Simulation summary

Bi2Mg4N (I4/mmm) by r²SCAN => elastic tensor component C11 89.0 GPa, elastic tensor component C12 53.9 GPa, elastic tensor component C13 38.9 GPa, elastic tensor component C33 100 GPa, elastic tensor component C44 12.2 GPa, elastic tensor component C66 50.9 GPa
CaMnIn4Se8 (R3m) by r²SCAN+rVV10 => magnetic moment per atom 0.00 μ_B/atom